DFT results

Compound; Space group; Case; Method; Remark; ΔE_sub [eV]
tetragonal Ti4Mn3Fe; P4/mmm; Mg_Ti (next to 8 Mn), 1 in 16; r2SCAN meta-GGA; doubtful; 0.94
HfMn4Al; F-43m; Fe substituting for Mn, 1 in 16; DFT (PBEsol); doubtful: the cells may be in different spin or electronic states, so their differences needn't come from the stated change; -0.06
VNi2Zn; P4/mmm; Hg substituting for Zn, 1 in 8; OFR2; doubtful: it includes the strain energy of another functional's geometry; 1.40
cubic Ti2NbIn; Fm-3m; Zr_Ti, 1 in 16; HSE06 hybrid DFT; -; 0.21
Sr2Pd3ZnSi4; C222; Ni substituting for Pd (4-fold site), 1 in 9; PET-OMat-S (machine-learned potential); -; 0.69
D022 vanadium trialuminide; -; Co_V, 1 in 9; SevenNet-0 (machine-learned potential); -; -0.06
hexagonal Ti4GaSiC2; P-6m2; Hg_Ga, 1 in 4; WC; doubtful: it includes the strain energy of another functional's geometry; 0.41
A15 Cr3Ge; -; Sn_Ge, 1 in 8; PET-OMAD-S (machine-learned potential); -; 1.78
cubic EuPtGe; P2_13; La_Eu, 1 in 8; DFT (PBEsol); -; -0.27
TaMn4Rh; F-43m; V substituting for Mn, 1 in 16; MS2; doubtful: it includes the strain energy of another functional's geometry; -0.38
monoclinic Hf4ZrS5Se5; Cm; As_Se (site 5 of 5), 1 in 10; r²SCAN+D3(BJ)-ATM+SOC; doubtful: it includes the strain energy of another functional's geometry; 2.39
CuZnGaSe3; Cm; Cd substituting for Zn, 1 in 6; rev-vdW-DF2; doubtful: it includes the strain energy of another functional's geometry; 0.34
monoclinic Sc3Ni7P4; C2/m; Cu_Ni (site 2 of 4), 1 in 14; DFT (PBEsol); -; 0.58
rhombohedral Hf2InN; R-3m; As_N, 1 in 7; DFT-LDA; doubtful: it includes the strain energy of another functional's geometry; 4.84
AuIn2; Fm-3m; Y substituting for In, 1 in 16; HSE06 hybrid DFT; doubtful; -1.04
Zr5Ge3; P63/mcm; Si substituting for Ge, 1 in 12; PET-OMat-S (machine-learned potential); -; -0.03
cubic ScNi2; Fd-3m; Hf_Sc, 1 in 8; DFT (PBEsol); -; 0.07
RbBeCl3; C2/m; Br substituting for Cl (4-fold site), 1 in 18; DFT (PBEsol); -; 0.45
hexagonal Hf3Zr3In; P6_3/m; Ti_Zr, 1 in 12; PET-MAD-S 1.6 (machine-learned potential); -; 0.23
tetragonal Mg2Pt9Ag; P4/mmm; Au_Mg, 1 in 8; HSE06 hybrid DFT; -; 2.91
monoclinic Ti5VC2N4; Cm; Hf_Ti (site 4 of 5), 1 in 15; mBEEF; doubtful: it includes the strain energy of another functional's geometry; -0.06
FeIn2Se4; I-42m; Ag substituting for Fe, 1 in 5; DFT (PBEsol); -; -0.28
Cu3Au-type PtNi3; -; Hf_Ni, 1 in 24; r2SCAN meta-GGA; doubtful; -1.81
hexagonal Ti3Ni2Au3; P-62m; Pt_Au, 1 in 9; rev-vdW-DF2; doubtful: it includes the strain energy of another functional's geometry; -0.80
YRh4B4; P42/nmc; Al substituting for B, 1 in 16; r2SCAN meta-GGA; -; -0.27
ScMnRh2; P4/mmm; Ag substituting for Rh, 1 in 16; SevenNet-0 (machine-learned potential); -; 1.16
tetragonal W2B (ditungsten boride); I4/mcm; N_B, 1 in 8; r²SCAN+SOC; -; 3.09
orthorhombic WTiMo2S8; Pmm2; Sb_Mo (site 2 of 2), 1 in 4; rVV10; -; 3.88
monoclinic CaY2ZrP4; P2/m; Nb_Zr, 1 in 4; optB88-vdW; doubtful: it includes the strain energy of another functional's geometry; 1.69
cubic Co7Al; Fm-3m; Rh_Co (next to 12 Co), 1 in 28; r2SCAN meta-GGA; -; 0.01
trigonal Ga2AlN2P; P3m1; Fe_Ga (next to 4 N), 1 in 8; DFT-LDA; doubtful: it includes the strain energy of another functional's geometry; 1.51
tetragonal HfZr4C2N3; I4mm; Ti_Zr (site 3 of 4), 1 in 20; HSE06 hybrid DFT; -; 0.28